According to r²SCAN+U, AgMnP2O7 in P21/c has an effective density of states at the valence band edge at 300 K of 2.1e+20 cm^-3, a ΔE to next VB (same spin) of 0.00 eV and a depth of the opposite-spin valence-band top below the VBM of 0.32 eV. According to r²SCAN+U, orthorhombic PuMn2O6 in No. 58 has an effective density of states at the valence band edge at 300 K of 2.1e+19 cm^-3, a ΔE to next VB (same spin) of 0.00 eV and a depth of the opposite-spin valence-band top below the VBM of 1.26 eV. At the r²SCAN+rVV10 level, orthorhombic PuBeBa2S5 in No. 36 shows an effective density of states at the valence band edge at 300 K of 8e+19 cm^-3, a ΔE to next VB (same spin) of 0.00 eV and a depth of the opposite-spin valence-band top below the VBM of 0.37 eV. According to r²SCAN+rVV10, monoclinic C20H12CuN2O4 in No. 15 has an effective density of states at the valence band edge at 300 K of 9.1e+20 cm^-3, a ΔE to next VB (same spin) of 0.00 eV and a depth of the opposite-spin valence-band top below the VBM of 0.55 eV. According to r²SCAN+U, double perovskite lanthanum nickel manganite in No. 14 has an effective density of states at the valence band edge at 300 K of 4.5e+19 cm^-3, a ΔE to next VB (same spin) of 0.00 eV and a depth of the opposite-spin valence-band top below the VBM of 0.59 eV. According to DFT-r2SCAN, triclinic Mn5CsS8 in No. 1 has an effective density of states at the valence band edge at 300 K of 9.5e+19 cm^-3, a ΔE to next VB (same spin) of 0.06 eV and a depth of the opposite-spin valence-band top below the VBM of 0.17 eV. According to r²SCAN+rVV10, triclinic C18H24CuN12O10V2 in No. 2 has an effective density of states at the valence band edge at 300 K of 4.7e+20 cm^-3, a ΔE to next VB (same spin) of 0.18 eV and a depth of the opposite-spin valence-band top below the VBM of 0.21 eV. At the DFT-r2SCAN level, EuZnH4 in Pnma shows an effective density of states at the valence band edge at 300 K of 1.5e+21 cm^-3, a ΔE to next VB (same spin) of 0.00 eV and a depth of the opposite-spin valence-band top below the VBM of 2.50 eV. At the DFT-r2SCAN level, RaRhF6 in R-3m shows an effective density of states at the valence band edge at 300 K of 3.2e+20 cm^-3, a ΔE to next VB (same spin) of 0.02 eV and a depth of the opposite-spin valence-band top below the VBM of 0.29 eV. According to r²SCAN+U+rVV10, monoclinic CoHgKCl6 in No. 5 has an effective density of states at the valence band edge at 300 K of 4.5e+20 cm^-3 and a ΔE to next VB (same spin) of 0.03 eV. According to r²SCAN+rVV10, triclinic C32H26Mn2N4O10 in No. 2 has an effective density of states at the valence band edge at 300 K of 3.9e+20 cm^-3, a ΔE to next VB (same spin) of 0.00 eV and a depth of the opposite-spin valence-band top below the VBM of 1.88 eV. At the r²SCAN+U level, MgMn6Nb4O18 in P3 shows an effective density of states at the valence band edge at 300 K of 2.9e+20 cm^-3, a ΔE to next VB (same spin) of 0.00 eV and a depth of the opposite-spin valence-band top below the VBM of 0.12 eV.